Crystal, Space group, Theory, Remark, E_f [eV per atom], experimental value
ordered MnSe₀.₂₅Te₀.₇₅, P4mm, PBE+D3(BJ), not the ground state, -0.10, -
CaMg₂AsBi, P3m1, PBE, -, -0.72, -
Pb₂TiSnO₆, P4/mmm, LDA, -, -2.22, -
SbZn₃, Pm3̄m, PET-OMAD-S (machine-learned potential), -, 0.16, -
Hf₂Nb₂CN₃, Pm, SCAN, doubtful: it includes the strain energy of another functional's geometry, -1.41, -
Ge6Si5C, P3m1, SevenNet-0 (machine-learned potential), -, 0.21, -
SiC, P3m1, PBEsol, -, -0.27, SiC (phase not stated): formation enthalpy = -65.3 kJ/mol (298 K)
LiPt, P2₁3, PBEsol, -, -0.31, -
Li₄ZrS₃O, Cmc2₁, SevenNet-l3i5 (machine-learned potential), -, -1.60, -
ordered In₀.₇₅Ga₀.₂₅As, P4̄3m, PBE, -, -0.26, -
SrYV2O6, Pmn21, PBE+U, -, -3.07, -
Y₂AuP₃, P6̄m2, WC, doubtful: it includes the strain energy of another functional's geometry, -0.83, -